First-principles data

At the EAM (force field) level, L12 Au3Ni (space group Pm-3m, no. 221) (pressure: 2 GPa) (remark: without LO-TO splitting) shows a highest zone-center phonon of 161 cm-1.